Calculated properties

solid Bi(C3HF6O)3(py)2 (C3HF6O has SMILES [O-]C(C(F)(F)F)C(F)(F)F) (P32 molecular crystal, primitive cell of 3 formula units) was studied in r2SCAN+rVV10//rev-vdW-DF2 (remark: the same calculation in rev-vdW-DF2 missed its lab check on differences between like compounds), where its static sublimation energy without vibrational contributions equals 181.9 kJ/mol and its heat of sublimation at 298 K equals 176.4 kJ/mol.